1. the aqueous equilibrium [Au(C2H3O2)(H2O)] + C2H3O2⁻ ⇌ [Au(C2H3O2)2]⁻ + H2O, ligand, in any protonation state: acetate: ωB97M-V/SMD//B3LYP-D4 with 12 explicit outer waters plus a DLPNO-CCSD(T) correction found without them (remark: the same calculation in ωB97M-V/SMD missed its lab check; the method's mean absolute error on like measurements is 2.3 log units) log10 of the association constant at 25 °C 2.4
2. reaction [V(H2O)6]³⁺ + H3SiO4⁻ ⇌ [V(H3SiO4)(H2O)5]²⁺ + H2O in aqueous solution, ligand, in any protonation state: silicate: r²SCAN-D4/SMD//B3LYP-D4 with 12 explicit outer waters (remark: the same calculation in ωB97M-V/SMD missed its lab check; the method's mean absolute error on like measurements is 2.9 log units) log10 of the association constant at 25 °C 5.6
3. aqueous-phase ligand exchange [Cu(C6H4N3)(H2O)] + C6H4N3⁻ ⇌ [Cu(C6H4N3)2]⁻ + H2O, ligand, in any protonation state: benzotriazole: ωB97M-V/SMD//B3LYP-D4 with no outer waters (remark: this method missed its lab check; the method's mean absolute error on like measurements is 9.3 log units) log10 of the association constant at 25 °C 9.1, standard molar Gibbs energy of reaction at 25 °C -51.8 kJ mol⁻¹
4. aqueous association reaction HfCl3(H2O)4⁺ + Cl⁻ = HfCl4(H2O)2⁰ + 2 H2O: PBE0-D3(BJ)/SMD//B3LYP-D4 with 12 explicit outer waters (remark: the same calculation in ωB97M-V/SMD missed its lab check; the method's mean absolute error on like measurements is 3.3 log units) log10 of the association constant at 25 °C -0.4